Relaxed structures from a DFT study of Be on Ga's site at the Ga core of the Lomer edge dislocation in GaAs (F-43m)

They can include metastable forms and reference structures, such as a clean host or a free molecule. Learned potentials proposed many of the starting structures, and made any amorphous part.

The defect in the dipole's cell (As280BeGa279, net moment 0.9 μB), relaxed in r2SCAN:
560
Lattice="19.9079 -20.1493 -2.0116 19.9108 20.1493 1.9971 0 0 16.0337" pbc="T T T"
Ga 19.947 -18.002 -0.008
As 22.04 -16.564 -0.01
As 18.071 -16.509 -0.009
Ga 24.429 -12.283 -0.01
Ga 20.439 -12.245 -0.01
Ga 16.548 -12.136 -0.008
Ga 12.635 -11.972 -0.007
As 26.51 -10.886 -0.01
As 22.453 -10.809 -0.01
As 10.62 -10.664 -0.005
As 14.641 -10.67 -0.008
As 18.533 -10.747 -0.009
Ga 8.627 -6.667 -0.003
Ga 12.605 -6.663 -0.008
Ga 16.505 -6.544 -0.008
Ga 20.361 -6.461 -0.009
Ga 24.375 -6.465 -0.01
Ga 28.467 -6.382 -0.011
Ga 32.581 -6.385 -0.011
As 10.618 -5.357 -0.004
As 6.724 -5.216 -0.001
As 14.507 -5.208 -0.007
As 18.357 -5.015 -0.008
As 22.319 -5.022 -0.009
As 26.358 -4.976 -0.011
As 34.692 -4.98 -0.012
As 30.526 -4.859 -0.011
Ga 9.427 -1.213 -0.003
Ga 11.871 -1.198 -0.002
Be 15.756 -0.859 -0.005
Ga 5.554 -0.816 -0.001
Ga 1.538 -0.741 -0.001
Ga 19.639 -0.719 -0.008
Ga 23.72 -0.697 -0.009
Ga 37.321 -0.699 -0.014
Ga 27.819 -0.621 -0.011
Ga 33.232 -0.622 -0.013
As 16.11 -2.139 1.874
Ga 13.071 1.854 1.949
As 19.55 -19.403 1.996
Ga 18.291 -15.093 1.995
Ga 22.255 -15.14 1.994
As 20.327 -13.669 1.994
As 24.344 -13.737 1.994
As 16.477 -13.514 1.996
Ga 18.533 -9.351 1.995
Ga 22.454 -9.362 1.993
Ga 26.499 -9.396 1.993
Ga 10.62 -9.321 1.999
Ga 14.634 -9.323 1.995
As 8.609 -8.009 2.002
As 12.63 -8.006 1.997
As 16.582 -7.921 1.995
As 20.472 -7.891 1.993
As 24.465 -7.928 1.993
As 28.512 -7.88 1.993
Ga 10.605 -4.024 1.997
Ga 6.845 -3.85 2.001
Ga 14.416 -3.818 1.982
Ga 18.116 -3.586 1.99
Ga 22.12 -3.588 1.993
Ga 26.22 -3.519 1.993
Ga 34.828 -3.523 1.992
Ga 30.525 -3.364 1.993
As 8.793 -2.497 1.994
As 12.437 -2.512 1.998
As 5.115 -2.209 2.003
As 20.04 -2.144 1.987
As 24.058 -2.117 1.994
As 36.989 -2.118 1.99
As 28.225 -2.024 1.993
As 32.827 -2.025 1.992
Ga 8.187 1.917 1.999
Ga 17.176 2.05 1.958
Ga 4.051 2.1 2.003
Ga 21.191 2.14 1.991
Ga 25.133 2.206 1.995
Ga 35.923 2.207 1.989
Ga 28.795 2.683 1.993
Ga 32.26 2.683 1.991
As 10.614 3.089 1.996
As 14.996 3.444 2
As 6.236 3.466 2.001
As 19.089 3.558 1.992
As 23.07 3.634 1.997
As 26.773 3.935 1.993
As 34.282 3.936 1.99
As 30.528 4.281 1.992
Ga 8.598 7.713 2.001
Ga 12.631 7.704 1.999
Ga 16.707 7.851 2
Ga 20.7 7.891 1.999
Ga 24.597 8.01 1.996
Ga 28.515 8.178 1.993
As 10.616 9.235 2.001
As 14.628 9.254 2.001
As 18.686 9.327 2.001
As 22.608 9.393 1.998
As 26.506 9.476 1.995
Ga 24.64 13.59 1.997
Ga 16.762 13.674 2
Ga 20.769 13.671 1.999
As 18.819 15.12 1.998
As 22.781 15.114 1.997
Ga 15.698 -0.855 3.944
Ga 19.947 -18.002 4
As 22.04 -16.564 3.999
As 18.071 -16.509 3.999
Ga 24.43 -12.283 3.998
Ga 20.44 -12.246 3.999
Ga 16.548 -12.136 4
Ga 12.635 -11.972 4.001
As 26.511 -10.887 3.997
As 22.453 -10.809 3.997
As 10.62 -10.665 4.003
As 14.641 -10.67 4
As 18.533 -10.747 3.999
Ga 8.629 -6.665 4.005
Ga 12.61 -6.653 3.994
Ga 16.504 -6.548 3.998
Ga 20.365 -6.464 3.995
Ga 24.378 -6.467 3.997
Ga 28.468 -6.382 3.997
Ga 32.582 -6.385 3.997
As 10.618 -5.354 4.003
As 6.724 -5.215 4.005
As 14.515 -5.198 3.987
As 18.357 -5.019 3.987
As 22.321 -5.023 3.996
As 26.359 -4.976 3.997
As 34.692 -4.98 3.996
As 30.526 -4.859 3.997
Ga 9.401 -1.229 4.004
Ga 11.837 -1.236 4.001
Ga 5.551 -0.817 4.007
Ga 1.537 -0.741 4.008
Ga 19.693 -0.746 3.993
Ga 23.732 -0.698 3.998
Ga 37.321 -0.699 3.994
Ga 27.823 -0.622 3.997
Ga 33.232 -0.622 3.995
As 7.746 0.532 4.003
As 13.503 0.518 3.993
As 3.672 0.697 4.007
As 17.561 0.687 3.997
As 21.592 0.742 3.999
As 25.628 0.818 4
As 35.428 0.819 3.993
As 29.284 1.345 3.997
As 31.771 1.345 3.996
Ga 10.613 4.617 3.998
Ga 6.4 4.909 4.005
Ga 14.826 4.888 3.997
Ga 18.878 4.986 3.995
Ga 22.852 5.05 4
Ga 26.683 5.309 3.998
Ga 34.374 5.309 3.994
Ga 30.529 5.581 3.996
As 8.581 6.207 4.004
As 12.649 6.199 4.004
As 16.792 6.395 4.004
As 20.809 6.463 4.001
As 24.667 6.632 4
As 28.52 6.843 3.997
As 32.538 6.843 3.994
Ga 10.616 10.739 4.005
Ga 14.64 10.745 4.004
Ga 18.684 10.774 4.004
Ga 22.608 10.788 4.002
Ga 26.513 10.823 3.999
As 16.675 12.213 4.004
As 20.667 12.246 4.003
As 24.561 12.22 4.001
As 12.63 12.266 4.005
Ga 22.978 16.527 4.002
Ga 19.009 16.552 4.002
As 21.089 18.003 4.001
As 19.55 -19.403 6.004
Ga 18.291 -15.092 6.004
Ga 22.255 -15.14 6.003
As 20.327 -13.669 6.003
As 24.344 -13.737 6.002
As 16.477 -13.513 6.005
Ga 18.534 -9.352 6.003
Ga 22.454 -9.363 6.001
Ga 26.5 -9.397 6.002
Ga 10.622 -9.318 6.005
Ga 14.632 -9.322 6.003
As 8.609 -8.008 6.009
As 12.632 -8 6
As 16.582 -7.922 6.002
As 20.473 -7.891 6
As 24.466 -7.929 6.001
As 28.513 -7.88 6.002
Ga 10.607 -4.024 6.007
Ga 6.839 -3.856 6.011
Ga 14.391 -3.855 6.002
Ga 18.162 -3.624 6
Ga 22.133 -3.595 6.002
Ga 26.224 -3.521 6.002
Ga 34.828 -3.524 6
Ga 30.526 -3.365 6.001
As 8.787 -2.506 6.007
As 12.438 -2.512 6.01
As 5.114 -2.21 6.011
As 16.118 -2.207 5.992
As 20.054 -2.147 6.002
As 24.064 -2.117 6.003
As 36.988 -2.119 5.998
As 28.228 -2.024 6.002
As 32.827 -2.025 6
Ga 8.182 1.91 6.008
Ga 13.055 1.889 5.999
Ga 4.051 2.1 6.011
Ga 17.181 2.08 6.001
Ga 21.196 2.14 6.003
Ga 25.135 2.206 6.004
Ga 35.923 2.207 5.997
Ga 28.796 2.683 6.001
Ga 32.261 2.683 6
As 10.615 3.096 6.008
As 6.237 3.466 6.009
As 14.995 3.453 6.009
As 19.099 3.573 6.007
As 23.073 3.635 6.006
As 26.774 3.936 6.002
As 34.283 3.936 5.999
As 30.528 4.281 6
Ga 8.599 7.711 6.009
Ga 12.631 7.704 6.008
Ga 16.707 7.85 6.008
Ga 20.699 7.889 6.005
Ga 24.597 8.009 6.004
Ga 28.514 8.177 6.001
As 10.617 9.234 6.009
As 14.629 9.253 6.009
As 18.685 9.326 6.009
As 22.607 9.392 6.005
As 26.506 9.476 6.003
Ga 24.641 13.59 6.005
Ga 16.762 13.674 6.008
Ga 20.769 13.671 6.007
As 18.819 15.119 6.006
As 22.781 15.113 6.006
Ga 19.947 -18.002 8.008
As 22.04 -16.564 8.007
As 18.071 -16.509 8.008
Ga 24.43 -12.283 8.006
Ga 20.44 -12.245 8.007
Ga 16.547 -12.134 8.008
Ga 12.635 -11.97 8.01
As 26.511 -10.887 8.006
As 22.453 -10.808 8.006
As 10.622 -10.66 8.011
As 14.64 -10.668 8.009
As 18.533 -10.746 8.008
Ga 8.628 -6.666 8.014
Ga 12.603 -6.664 8.009
Ga 16.505 -6.555 8.008
Ga 20.372 -6.472 8.007
Ga 24.38 -6.469 8.006
Ga 28.469 -6.383 8.006
Ga 32.582 -6.386 8.006
As 10.617 -5.356 8.013
As 6.722 -5.218 8.015
As 14.51 -5.214 8.01
As 18.363 -5.031 8.009
As 22.324 -5.025 8.007
As 26.36 -4.976 8.006
As 34.692 -4.98 8.005
As 30.527 -4.859 8.005
Ga 9.396 -1.233 8.013
Ga 11.831 -1.24 8.014
Ga 5.548 -0.819 8.015
Ga 15.686 -0.831 8.011
Ga 1.536 -0.741 8.016
Ga 19.699 -0.748 8.009
Ga 23.734 -0.7 8.008
Ga 37.321 -0.699 8.003
Ga 27.824 -0.622 8.006
Ga 33.232 -0.622 8.004
As 7.744 0.531 8.014
As 13.49 0.521 8.016
As 3.671 0.696 8.016
As 17.563 0.688 8.012
As 21.593 0.743 8.01
As 25.629 0.818 8.008
As 35.428 0.819 8.002
As 29.285 1.345 8.005
As 31.772 1.345 8.004
Ga 10.615 4.62 8.014
Ga 6.4 4.909 8.014
Ga 14.828 4.892 8.015
Ga 18.883 4.995 8.013
Ga 22.853 5.05 8.01
Ga 26.684 5.31 8.007
Ga 34.374 5.31 8.003
Ga 30.53 5.582 8.005
As 8.581 6.207 8.014
As 12.65 6.201 8.014
As 16.793 6.397 8.015
As 20.813 6.468 8.013
As 24.668 6.633 8.009
As 28.521 6.844 8.007
As 32.538 6.843 8.003
Ga 10.617 10.739 8.013
Ga 14.64 10.744 8.013
Ga 18.684 10.773 8.013
Ga 22.607 10.786 8.01
Ga 26.513 10.823 8.007
As 16.675 12.212 8.013
As 20.666 12.245 8.011
As 24.56 12.219 8.009
As 12.63 12.266 8.013
Ga 22.976 16.526 8.01
Ga 19.008 16.552 8.011
As 21.088 18.002 8.009
As 19.55 -19.403 10.013
Ga 18.291 -15.092 10.012
Ga 22.255 -15.139 10.012
As 20.327 -13.669 10.011
As 24.343 -13.737 10.01
As 16.476 -13.513 10.013
Ga 18.534 -9.352 10.013
Ga 22.454 -9.363 10.012
Ga 26.5 -9.396 10.011
Ga 10.622 -9.317 10.017
Ga 14.632 -9.322 10.014
As 8.609 -8.008 10.019
As 12.632 -8 10.019
As 16.582 -7.922 10.015
As 20.473 -7.892 10.015
As 24.466 -7.928 10.011
As 28.513 -7.88 10.01
Ga 10.608 -4.025 10.017
Ga 6.839 -3.856 10.02
Ga 14.391 -3.856 10.018
Ga 18.162 -3.624 10.017
Ga 22.133 -3.595 10.012
Ga 26.224 -3.521 10.011
Ga 34.828 -3.524 10.009
Ga 30.526 -3.365 10.01
As 8.787 -2.506 10.018
As 12.438 -2.512 10.021
As 5.113 -2.21 10.02
As 16.118 -2.208 10.032
As 20.053 -2.147 10.016
As 24.064 -2.117 10.012
As 36.988 -2.119 10.007
As 28.228 -2.024 10.011
As 32.827 -2.025 10.008
Ga 8.182 1.91 10.02
Ga 13.055 1.888 10.032
Ga 4.051 2.1 10.02
Ga 17.181 2.08 10.023
Ga 21.196 2.139 10.016
Ga 25.135 2.206 10.013
Ga 35.923 2.207 10.006
Ga 28.796 2.683 10.01
Ga 32.261 2.683 10.008
As 10.615 3.096 10.021
As 6.237 3.466 10.018
As 14.995 3.452 10.023
As 19.099 3.572 10.02
As 23.073 3.635 10.015
As 26.774 3.936 10.011
As 34.283 3.936 10.007
As 30.528 4.281 10.009
Ga 8.599 7.711 10.019
Ga 12.631 7.704 10.021
Ga 16.707 7.85 10.021
Ga 20.699 7.889 10.019
Ga 24.597 8.01 10.013
Ga 28.517 8.181 10.01
As 10.617 9.234 10.018
As 14.629 9.253 10.019
As 18.685 9.326 10.019
As 22.607 9.392 10.016
As 26.506 9.477 10.012
Ga 24.639 13.588 10.014
Ga 16.762 13.674 10.017
Ga 20.769 13.671 10.015
As 18.819 15.119 10.015
As 22.78 15.113 10.014
Ga 19.947 -18.002 12.017
As 22.04 -16.564 12.016
As 18.071 -16.509 12.016
Ga 24.429 -12.283 12.015
Ga 20.44 -12.245 12.016
Ga 16.548 -12.136 12.017
Ga 12.635 -11.971 12.018
As 26.51 -10.886 12.015
As 22.453 -10.809 12.015
As 10.619 -10.665 12.019
As 14.641 -10.67 12.017
As 18.533 -10.747 12.017
Ga 8.629 -6.666 12.023
Ga 12.609 -6.654 12.025
Ga 16.504 -6.548 12.019
Ga 20.366 -6.465 12.02
Ga 24.378 -6.467 12.015
Ga 28.468 -6.382 12.015
Ga 32.582 -6.385 12.014
As 10.617 -5.354 12.023
As 6.725 -5.215 12.026
As 14.515 -5.198 12.034
As 18.358 -5.021 12.03
As 22.321 -5.023 12.018
As 26.359 -4.976 12.015
As 34.692 -4.98 12.013
As 30.526 -4.859 12.014
Ga 9.401 -1.23 12.022
Ga 11.837 -1.237 12.028
Ga 5.551 -0.817 12.024
Ga 1.537 -0.741 12.024
Ga 19.694 -0.746 12.026
Ga 23.732 -0.698 12.017
Ga 37.321 -0.699 12.011
Ga 27.823 -0.622 12.015
Ga 33.232 -0.622 12.012
As 7.746 0.532 12.026
As 13.504 0.516 12.04
As 3.672 0.697 12.024
As 17.561 0.686 12.028
As 21.592 0.742 12.02
As 25.628 0.818 12.017
As 35.428 0.819 12.01
As 29.284 1.345 12.014
As 31.771 1.345 12.012
Ga 10.613 4.616 12.031
Ga 6.399 4.909 12.023
Ga 14.826 4.888 12.033
Ga 18.878 4.985 12.031
Ga 22.852 5.05 12.02
Ga 26.683 5.31 12.015
Ga 34.374 5.31 12.011
Ga 30.529 5.582 12.013
As 8.581 6.206 12.024
As 12.649 6.198 12.025
As 16.792 6.395 12.026
As 20.808 6.463 12.025
As 24.667 6.632 12.017
As 28.52 6.844 12.013
As 32.538 6.843 12.011
Ga 10.616 10.739 12.023
Ga 14.64 10.744 12.023
Ga 18.684 10.774 12.022
Ga 22.608 10.788 12.02
Ga 26.514 10.823 12.016
As 16.675 12.213 12.021
As 20.667 12.246 12.02
As 24.561 12.22 12.019
As 12.63 12.266 12.022
Ga 22.976 16.526 12.018
Ga 19.008 16.552 12.019
As 21.088 18.002 12.017
Ga 15.699 -0.858 12.079
As 19.551 -19.403 14.021
Ga 18.291 -15.093 14.02
Ga 22.255 -15.14 14.02
As 20.326 -13.669 14.02
As 24.343 -13.737 14.019
As 16.477 -13.514 14.021
Ga 18.533 -9.351 14.021
Ga 22.453 -9.362 14.02
Ga 26.499 -9.396 14.019
Ga 10.62 -9.322 14.023
Ga 14.634 -9.323 14.021
As 8.609 -8.009 14.027
As 12.63 -8.006 14.023
As 16.582 -7.921 14.023
As 20.472 -7.891 14.022
As 24.465 -7.928 14.02
As 28.512 -7.88 14.019
Ga 10.607 -4.024 14.027
Ga 6.846 -3.85 14.031
Ga 14.417 -3.817 14.036
Ga 18.116 -3.588 14.025
Ga 22.12 -3.588 14.021
Ga 26.22 -3.519 14.019
Ga 34.828 -3.523 14.017
Ga 30.525 -3.364 14.018
As 8.794 -2.498 14.032
As 12.437 -2.512 14.034
As 5.115 -2.209 14.029
As 20.041 -2.145 14.032
As 24.058 -2.117 14.021
As 36.989 -2.119 14.015
As 28.225 -2.024 14.019
As 32.827 -2.025 14.017
Ga 8.187 1.917 14.03
Ga 4.051 2.101 14.028
Ga 21.192 2.14 14.027
Ga 25.133 2.206 14.022
Ga 35.923 2.208 14.014
Ga 28.795 2.683 14.018
Ga 32.26 2.683 14.017
As 10.614 3.088 14.033
As 14.996 3.443 14.032
As 6.236 3.466 14.027
As 19.088 3.557 14.035
As 23.071 3.634 14.024
As 26.773 3.936 14.019
As 34.282 3.936 14.015
As 30.528 4.281 14.017
Ga 8.598 7.713 14.027
Ga 12.631 7.704 14.029
Ga 16.707 7.851 14.028
Ga 20.7 7.891 14.025
Ga 24.597 8.01 14.021
Ga 28.514 8.178 14.018
As 10.616 9.235 14.027
As 14.628 9.254 14.027
As 18.686 9.327 14.026
As 22.608 9.393 14.023
As 26.506 9.476 14.02
Ga 24.641 13.591 14.023
Ga 16.762 13.674 14.025
Ga 20.77 13.671 14.024
As 18.82 15.12 14.023
As 22.781 15.113 14.023
Ga 13.073 1.853 14.08
Ga 17.175 2.048 14.065
As 16.113 -2.139 14.151
As 7.749 0.531 16.031
As 13.63 0.463 16.034
As 17.442 0.583 16.03
As 3.673 0.696 16.032
As 21.573 0.734 16.026
As 25.621 0.816 16.025
As 35.428 0.819 16.018
As 29.283 1.345 16.022
As 31.77 1.344 16.021
Ga 10.607 4.618 16.031
Ga 6.398 4.91 16.031
Ga 14.829 4.886 16.032
Ga 18.883 4.991 16.03
Ga 22.853 5.05 16.027
Ga 26.683 5.309 16.023
Ga 34.374 5.309 16.02
Ga 30.529 5.581 16.021
As 8.578 6.209 16.031
As 12.649 6.197 16.031
As 16.793 6.396 16.032
As 20.812 6.467 16.029
As 24.668 6.632 16.025
As 28.52 6.843 16.022
As 32.538 6.843 16.02
Ga 10.616 10.739 16.03
Ga 14.64 10.745 16.03
Ga 18.684 10.774 16.03
Ga 22.608 10.788 16.027
Ga 26.513 10.823 16.025
As 16.675 12.213 16.029
As 20.667 12.246 16.028
As 24.561 12.22 16.027
As 12.63 12.266 16.03
Ga 22.978 16.527 16.027
Ga 19.009 16.552 16.027
As 21.089 18.003 16.026
